Simulation summary

| formula | space group | functional | calculated min. direct gap [eV] |
|---|---|---|---|
| orthorhombic RbPSe3 | Immm, #71 | HSEsol | 1.496 |